Crystal & System & Method & Remark & Result \\
\hline
amorphous Si3N4 with 4.3 F and 4.3 NH per nm² & etch step (*N)SiF3 + H(g) → *N• + SiHF3(g) (H• breaking the last Si-N back bond, from the Si side; once the site has reacted with 2 HF), at a site with one Si that starts bonded to F at 1.57, F at 1.58, F at 1.58 and N at 1.67 Å, whose 1.67 Å bond breaks, 1.16 nm² cell & RPBE//r²SCAN+rVV10 & not checked against measurements; its edge-sharing tetrahedra may be unusually reactive; one patch of a glass that a learned potential made; one site of one small amorphous model; the surface is metastable, as it has a lower form & E(separated products) − E(separated reactants) 0.26 eV; energy of the adsorbed products relative to the separated reactants 0.34 eV; desorption energy of the gas-phase product -0.09 eV \\
amorphous organosilicate dielectric (SiCOH) averaging 0.67 methyl groups per silicon atom (simulated as Si$_{27}$C$_{18}$O$_{45}$H$_{54}$) & reaction Si-O + H2O → Si-OH + H-O of one molecule with one Si-O bond, for one 1.63 Å Si–O bond chosen for its low-energy transition state, attacked Si coordinated by 4 O, leaving O by 2 Si, Si–O–Si angle 126° & r²SCAN+rVV10 & this method missed its lab check on reaction energies; the glass is a bond-switching model & net reaction energy E$_{rxn}$ (reference: molecule in vacuum and empty glass matrix, negative values favorable) -0.37 eV \\
elementary step HCOOH* → COOH* + H* on CO-covered Rh(111) with 6.0 preadsorbed CO per nm² & lateral cell area: 1.01 nm² & rev-vdW-DF2 & not checked against measurements & reaction energy with each species adsorbed separately -0.37 eV \\
Al–H bond scission of AlH* to Al* + H* over Ir(111) & - & r²SCAN+rVV10//rev-vdW-DF2 & this method puts whole depositions too far uphill & reaction energy with each species adsorbed separately -0.06 eV \\
reaction Ti(CH$_3$)Cl$_3$* + SiH$_3$* → Ti(CH$_3$)Cl$_2$* + SiH$_3$Cl* on the Si-terminated C54-TiSi$_2$(111) surface & - & r²SCAN+rVV10//rev-vdW-DF2 & this method puts whole depositions too far uphill; a pose that displaces a surface atom is lower; a pose with a barely broken bond is lower & reaction energy with each species adsorbed separately 0.68 eV \\
m-ZrO$_2$($\bar{1}$11) hydroxylated with 4.5 bridging OH nm⁻² & reaction MoOF4 → MoOF3* + F*, slab cell with a surface area of 1.33 nm² & r²SCAN+rVV10 & not checked against measurements & final-state energy with products adsorbed, relative to reactants at infinite separation -1.77 eV \\
amorphous SiO$_2$ dried to 1.4 free OH per nm², with strained Si atoms exposed & reaction O-H* + GeCl4 → O-GeCl3* + HCl, slab cell with a surface area of 1.45 nm² & ωB97M-V//r²SCAN+rVV10 with a CCSD(T) cluster correction & not checked against measurements; one patch of a glass that a learned potential made; the slab has a lower form & final-state energy with products adsorbed, relative to reactants at infinite separation -0.47 eV; ΔE, separated reactants → separated products -0.21 eV; desorption energy of the gaseous by-product 0.27 eV \\
dissociation step *Pt(CH$_3$)(CO) → *Pt(CH$_3$) + *CO on the (111) facet of Pt & - & optB88-vdW//rev-vdW-DF2 & this method puts whole depositions too far uphill & reaction energy with each species adsorbed separately 0.04 eV \\
step in which adsorbed Al(CH$_3$)$_2$Cl$_2$ and adsorbed NiCl react to give adsorbed Al(CH$_3$)Cl$_2$ and adsorbed Ni(CH$_3$)Cl on Al/Ni-terminated NiAl(110) & - & RPBE//rev-vdW-DF2 & this method puts whole depositions too far uphill & reaction energy with each species adsorbed separately -0.41 eV \\
reaction Mo(N(CH3)2)3(NH)* → Mo(HN(CH3)2)(N(CH3)2)2N* on Mo/N-terminated β-Mo2N(001) & - & r²SCAN+rVV10//rev-vdW-DF2 & this method puts whole depositions too far uphill & reaction energy with each species adsorbed separately 0.02 eV \\
the reaction Ru(CH3)Cp(CO)2* + O* → Ru(cyclo[CCHCHCHCH])(CH3)(CO)2* + OH* on Ru(0001) & - & r²SCAN+rVV10//rev-vdW-DF2 & this method puts whole depositions too far uphill & reaction energy with each species adsorbed separately -0.79 eV \\
the reaction CHOH* → COH* + H* on Al/Rh-terminated RhAl(110) & - & optB88-vdW//rev-vdW-DF2 & not checked against measurements & reaction energy with each species adsorbed separately -0.13 eV \\
H-covered Si(111) surface, apart from the reacting sites & reaction Cl* + H* → HCl(g) (recombinative desorption) at two neighbouring top atoms (Ge-Cl and Ge-H), lateral cell area of 1.15 nm² & rev-vdW-DF2//r²SCAN+rVV10 & not checked against measurements; a state with two lone dangling bonds may have a lower, spin-polarized form & reaction energy to the separated products 2.40 eV; pre-desorption reaction energy (to adsorbed products) 1.88 eV; desorption energy of the gaseous product 0.52 eV \\
the reaction Mo(cyclo[CCHCHCHCH])(Cp)* → Mo(Cp)* + cyclo[CCHCHCHCH]* on Si-terminated Mo3Si(110) & - & optB88-vdW//rev-vdW-DF2 & this method puts whole depositions too far uphill & reaction energy with each species adsorbed separately -0.22 eV \\
silicon (100) surface, 2×1 dimer reconstruction, with one hydrogen atom on each dimer atom & reaction MoO2Cl2 → MoO2Cl* + Cl* (opening one of the surface's Si-Si bonds), slab cell with a surface area of 1.18 nm² & r²SCAN+rVV10 & not checked against measurements; other bonds change too & final-state energy with products adsorbed, relative to reactants at infinite separation 0.00 eV \\
elementary step CH$_3$CH* → CH$_3$* + CH* on Al-terminated γ-phase TiAl(110) & - & optB88-vdW//rev-vdW-DF2 & not checked against measurements & reaction energy with each species adsorbed separately -0.09 eV \\
dissociation step *W(CH$_3$)Cl$_4$ → *WCl$_4$ + *CH$_3$ on the (110) facet of W & - & rev-vdW-DF2 & this method puts whole depositions too far uphill & reaction energy with each species adsorbed separately -0.60 eV \\
clean Cu(111) & reaction SiMe3(NHSiMe3) → SiMe3* + NHSiMe3* (SiMe3(NHSiMe3) = hexamethyldisilazane), slab cell with a surface area of 0.88 nm² & optB88-vdW//r²SCAN+rVV10 & not checked against measurements & final-state energy with products adsorbed, relative to reactants at infinite separation -0.31 eV \\
the reaction AlCl3* → AlCl2* + Cl* on Al-terminated RuAl(100) & - & rev-vdW-DF2 & this method puts whole depositions too far uphill & reaction energy with each species adsorbed separately 0.51 eV \\
Ta(CH$_3$)Cl* → Ta(CH$_3$)* + Cl* on the Si-terminated TaSi$_2$(10$\bar{1}$2) surface & - & r²SCAN+rVV10//rev-vdW-DF2 & this method puts whole depositions too far uphill & reaction energy with each species adsorbed separately 0.30 eV \\
model native oxide of W: a-WO$_3$, 4.1 OH nm⁻² & reaction O-H* + Ru(tmm)(CO)3 → O-Ru(CO)3(tmm·H)* (Ru(tmm)(CO)3 = tricarbonyl(trimethylenemethane)ruthenium) at a full inhibitor layer of trimethoxy(propyl)silane (bound by Si(nPr)(OMe)3 + H* → SiC5H13O2* + CH4O; 2.0 per nm²), less one molecule per cell,, slab cell with a surface area of 1.46 nm² & HSE06-D3(BJ)//r²SCAN+rVV10 & not checked against measurements; one patch of a glass that a learned potential made & final-state energy with products adsorbed, relative to reactants at infinite separation -0.80 eV \\
step NH$_3$* + F* → NH$_2$* + HF* on Al$_3$Ta(110) with Al termination & - & r²SCAN+rVV10//rev-vdW-DF2 & not checked against measurements & reaction energy with each species adsorbed separately 1.13 eV \\
splitting of chemisorbed or physisorbed Al(C$_2$H$_5$)$_2$ into Al(C$_2$H$_5$)* + C$_2$H$_5$* on aluminum-terminated θ-CuAl$_2$(001) & - & r²SCAN+rVV10//rev-vdW-DF2 & this method puts whole depositions too far uphill & reaction energy with each species adsorbed separately -0.10 eV \\
CH$_2$C(NH$_2$)NH$_2$(ads) → CH$_2$C(NH)NH$_2$(ads) + H(ads) on NiSi(111) with mixed Ni/Si termination & - & rev-vdW-DF2 & not checked against measurements & reaction energy with each species adsorbed separately -0.49 eV \\
the reaction SiClI2* → SiClI* + I* on Ru/Si-terminated CsCl-type RuSi(110) & - & r²SCAN+rVV10//rev-vdW-DF2 & not checked against measurements & reaction energy with each species adsorbed separately 0.07 eV \\
acac transfer from adsorbed Al(acac)(CH$_3$)$_2$ to the Al/Sc-terminated Al$_3$Sc(111) surface to leave adsorbed Al(CH$_3$)$_2$ & acac: acetylacetonate & optB88-vdW//rev-vdW-DF2 & this method puts whole depositions too far uphill & reaction energy with each species adsorbed separately 0.12 eV \\
the reaction SiHCl3* → SiCl3* + H* on Si-terminated tetragonal MoSi2(112) precovered with 12.1 O per nm² & 1.24 nm² cell & RPBE//rev-vdW-DF2 & not checked against measurements; the surface itself rearranges; the layer rearranges into a lower form than its reference; the layer has a lower arrangement that the search missed; may include a further rebuilding of the surface & reaction energy with each species adsorbed separately -0.19 eV \\
CH$_3$NHCCH(ads) → CH$_3$NCCH(ads) + H(ads) on CoAl(110) with mixed Al/Co termination & - & optB88-vdW//rev-vdW-DF2 & not checked against measurements & reaction energy with each species adsorbed separately -0.10 eV \\
the reaction Co(iPr-amd)* → Co* + iPr-amd* on Co/Si-terminated CoSi(100) & iPr-amd: N,N'-diisopropylacetamidinate & rev-vdW-DF2 & this method puts whole depositions too far uphill & reaction energy with each species adsorbed separately 0.37 eV \\
surface reaction Al(CH$_3$CH(CH$_2$)CH$_3$)3F(ads) → Al(CH$_3$CH(CH$_2$)CH$_3$)2F(ads) + CH$_3$CH(CH$_2$)CH$_3$(ads) on IrAl(110) with mixed Al/Ir termination & - & rev-vdW-DF2 & this method puts whole depositions too far uphill; a bond is so stretched that an adsorbate may be little more than its pieces & reaction energy with each species adsorbed separately -1.17 eV \\
RhSi(011) surface process RhCl(PF₃)₂* + H* → Rh(PF₃)₂* + HCl* (terminating layer Si, MnP-type crystal, axis order b < a < c) & - & RPBE//rev-vdW-DF2 & this method puts whole depositions too far uphill & reaction energy with each species adsorbed separately 0.92 eV \\
fluorinated α-Al2O3(1-102), with 8.2 terminal F and 8.2 bridging F per nm² & etch step *AlF3 + *O + HF(g) + HF(g) → *AlF3-F + *O-H + HF(g) (HF splitting its H-F bond over AlF3 and O, with a second HF as the proton's relay), A = 1.22 nm² per surface cell & rev-vdW-DF2//r²SCAN+rVV10 & not checked against measurements; the surface is metastable, as it has a lower form & E$_{rxn}$, isolated reactants to isolated products -1.25 eV \\